Si5C3Ge2 [Cm] was studied in PW91, where its electronic density of states near the Fermi level (within about 0.4 eV) equals 0.198 states/eV per atom.
GaSn7Ge8 [P-4m2] (dopants on mutually distant sites) was studied in DFT (PBEsol) (remark: doubtful), where its electronic density of states near the Fermi level (within about 0.4 eV) equals 0.191 states/eV per atom and its pair association energy (negative favors association) equals 0.297 eV.
SnPtSe4 [P-3m1] was studied in r2SCAN+rVV10, where its electronic density of states near the Fermi level (within about 0.4 eV) equals 0.167 states/eV per atom.
BaGa3Sn2 [P-3m1] was studied in rVV10 (remark: doubtful), where its electronic density of states near the Fermi level (within about 0.4 eV) equals 0.379 states/eV per atom.
Within DFT (PBEsol), substitutional barium on the thorium site in beta-ThNi2P2 (12.5% Ba) is found to have an electronic density of states near the Fermi level (within about 0.4 eV) of 0.419 states/eV per atom.
Within DFT-LDA, a Ti atom occupying a Hf lattice site (TiHf) in HfTaC2 [R-3m] (site fraction 1/7) is found to have an electronic density of states near the Fermi level (within about 0.4 eV) of 0.271 states/eV per atom.
TiC [I4/mmm] was studied in DFT (PBEsol), where its electronic density of states near the Fermi level (within about 0.4 eV) equals 0.161 states/eV per atom, its direction-averaged Drude plasma frequency equals 3.563 eV, its ab-plane unscreened plasma frequency equals 3.576 eV, its c-axis Drude plasma frequency equals 3.537 eV, its mean ρ0 × λ over crystal directions equals 23.89 10⁻¹⁶ Ω m² and its (ρλ)_ab equals 23.81 10⁻¹⁶ Ω m².
Within DFT (PBEsol), a neutral interstitial C atom (C_i) in Fe3N [P6_322] (24-atom simulation cell) is found to have an electronic density of states near the Fermi level (within about 0.4 eV) of 0.954 states/eV per atom, an electron spin polarization in an energy window around EF of -39.95 %, a net μ_spin per cell of 30.88 Bohr magnetons and a largest on-site spin moment of 2.009 Bohr magnetons.
Cr substituting for Mo in Mo [Im-3m] (1 in 32) was studied in DFT-LDA, where its electronic density of states near the Fermi level (within about 0.4 eV) equals 0.675 states/eV per atom.
Within PW91, a neutral vacant Al site (VAl) (site 2 of 4) in Cu3Al5 [Pmm2] (32-atom simulation cell) is found to have an electronic density of states near the Fermi level (within about 0.4 eV) of 0.335 states/eV per atom.
A Sb atom occupying a W lattice site (SbW) in HfWO4 [Cmmm] (doped with 12.5% antimony and biaxially strained by -1% in the (001) plane (tetragonal {001})) was studied in DFT (PBE), where its electronic density of states near the Fermi level (within about 0.4 eV) equals 0.525 states/eV per atom.
Bi substituting for V in rutile VO2 [P42/mnm] (12.5% Bi) was studied in DFT (PBEsol), where its electronic density of states near the Fermi level (within about 0.4 eV) equals 0.443 states/eV per atom, its electron spin polarization in an energy window around EF equals 70.28 %, its net μ_spin per cell equals 5.998 Bohr magnetons and its largest on-site spin moment equals 1.026 Bohr magnetons.
A Cu atom occupying an Au lattice site (CuAu) in TiAu4 [C2/m] (site fraction 1/24) was studied in AM05 (remark: doubtful), where its electronic density of states near the Fermi level (within about 0.4 eV) equals 0.478 states/eV per atom.
Hf3Nb5N8 [Pmm2] was studied in DFT (PBEsol), where its electronic density of states near the Fermi level (within about 0.4 eV) equals 0.308 states/eV per atom.
Within DFT (PBE), W substituting for Zr in Zr2CSe [R-3m] (1 in 14) is found to have an electronic density of states near the Fermi level (within about 0.4 eV) of 0.349 states/eV per atom.
A W atom occupying a Nb lattice site (WNb) in Nb2N [P-3m1] (site fraction 1/18) was studied in RPBE, where its electronic density of states near the Fermi level (within about 0.4 eV) equals 0.469 states/eV per atom.
A neutral vacant Al site (VAl) (next to 7 Al and 5 Cu) in Cu2Al3 [Immm] (35-atom simulation cell) was studied in DFT (PBEsol), where its electronic density of states near the Fermi level (within about 0.4 eV) equals 0.354 states/eV per atom.
Ga substituting for Al (6-fold site) in Pt2Al3 [P-3m1] (1 in 18) was studied in DFT (PBE), where its electronic density of states near the Fermi level (within about 0.4 eV) equals 0.196 states/eV per atom.
Within DFT (PBE), a neutral C-on-Ge antisite (next to 4 Ge) in Ge3C [P-4m2] (32-atom cell) is found to have an electronic density of states near the Fermi level (within about 0.4 eV) of 0.128 states/eV per atom.
SnGe4 [C2/m] was studied in DFT-LDA, where its electronic density of states near the Fermi level (within about 0.4 eV) equals 0.087 states/eV per atom.
A neutral Mo antisite on the Hf site (MoHf) in HfZrWMo3 [R3m] (24-atom simulation cell) was studied in optB88-vdW, where its electronic density of states near the Fermi level (within about 0.4 eV) equals 0.641 states/eV per atom.
Within DFT (PBE), an O atom occupying a N lattice site (ON) (site 1 of 2) in Hf2CN [C2/m] (12.5% O substitution) (remark: doubtful: the average over energy may be far from the value at the Fermi level itself, and can even change the other way) is found to have an electronic density of states near the Fermi level (within about 0.4 eV) of 0.264 states/eV per atom.
Ag substituting for Ni (site 2 of 2) in PtNi3Al4 [P4/mmm] (16.7% Ag) was studied in SCAN, where its electronic density of states near the Fermi level (within about 0.4 eV) equals 0.348 states/eV per atom.
Within PBE+D3(BJ), a neutral vacant Pt site (VPt) (site 2 of 3) in TaPt3SSe7 [P3m1] (36-atom simulation cell) is found to have an electronic density of states near the Fermi level (within about 0.4 eV) of 0.490 states/eV per atom.
Within DFT (PBEsol), a neutral vacant Ir site (VIr) in NbRu2Ir [P4/mmm] (32-atom simulation cell) is found to have an electronic density of states near the Fermi level (within about 0.4 eV) of 0.934 states/eV per atom.
TaNbAl6 [C2/m] was studied in LAK, where its electronic density of states near the Fermi level (within about 0.4 eV) equals 0.136 states/eV per atom.
N substituting for C (site 4 of 8) in Mo3Si5C8 [P3m1] (4.17% N) was studied in revTPSS, where its electronic density of states near the Fermi level (within about 0.4 eV) equals 0.399 states/eV per atom.
PdIn [P4/mmm] (under +1% of biaxial strain in the (001) plane) was studied in PW91, where its electronic density of states near the Fermi level (within about 0.4 eV) equals 0.367 states/eV per atom.
Within SCAN, a Zn atom occupying a Pt lattice site (ZnPt) in orthorhombic PtSi [Pnma] (site fraction 1/16) is found to have an electronic density of states near the Fermi level (within about 0.4 eV) of 0.255 states/eV per atom.
Within r2SCAN+SOC, a Mg atom occupying a Sc lattice site (MgSc) (site 5 of 5) in InSc5N5Sb [P3m1] (site fraction 1/15) is found to have an electronic density of states near the Fermi level (within about 0.4 eV) of 0.146 states/eV per atom.
Within DFT-LDA, substitutional Al (AlCu) in Cu (site fraction 1/27) (remark: doubtful) is found to have an electronic density of states near the Fermi level (within about 0.4 eV) of 0.332 states/eV per atom.
Within DFT (PBEsol), C substituting for N in rock-salt ZrN [Fm-3m] (1 in 16) is found to have an electronic density of states near the Fermi level (within about 0.4 eV) of 0.311 states/eV per atom.